Simulation summary

rhombohedral RbZr2(PO4)3 in R-3c, rhombohedral, substitutional Cl on the O site, 36f site at (0.05, 0.21, 0.2) by r²SCAN with HSE06 band edges → transition level above valence band (+1/-1) 4.17 eV, transition level below conduction band (+1/-1) 2.15 eV
sinoite (Si2N2O), substitutional P on the Si site by PBE0 → transition level above valence band (+1/-1) 5.07 eV
Mg2ZnS3 in Cc, S on Zn's site by HSE06 → transition level above valence band (-1/-2) 2.45 eV, transition level below conduction band (-1/-2) 1.65 eV
BaZnF4 in Cmc21, Ba vacancy by HSE06 (remark: further charges may be stable) → transition level above valence band (-1/-2) 0.72 eV, transition level below conduction band (-1/-2) 6.41 eV
monoclinic Hf2RhIrAs2 in Pm, monoclinic, substitutional Sn on the As site, Wyckoff position 1b at (0.62, 0.5, 0.38) by HSE06 → transition level above valence band (0/-1) 0.01 eV, transition level below conduction band (0/-1) 0.55 eV
monoclinic Cu2HgSnSeS3 in Cm, monoclinic, substitutional N on the S site, Wyckoff position 2a (0.89, 0, 0.77) by r²SCAN with HSE06 band edges → transition level above valence band (0/-1) 0.05 eV, transition level below conduction band (0/-1) 0.57 eV
scheelite SrWO4 in I41/a, Cl on O's site by HSE06 (remark: further charges may be stable) → transition level above valence band (+1/0) 3.89 eV, transition level below conduction band (+1/0) 2.16 eV
SrMgP3O2N5 in P21/c, C on N's site, site 4e at 0.32 0.02 0.7 by HSE06 → transition level above valence band (+1/0) 0.50 eV, transition level below conduction band (+1/0) 5.11 eV, transition level above valence band (0/-1) 2.08 eV, transition level below conduction band (0/-1) 3.54 eV